DFT results

Crystal  System  Theory  Remark  Activation energy of the defect diffusion coefficient, charge +2, 100–400 °C [eV]  log10 of the diffusion prefactor in cm²/s (charge +2, 100 to 400 °C)
O vacancy in low-density a-InGaZnO4 (density 5.53 g/cm³)  168-atom sample no. 3  r²SCAN + transition-state theory  a learned potential made the glass; not checked against measurements; corrected for the glass's own relaxation  1.23  -2.0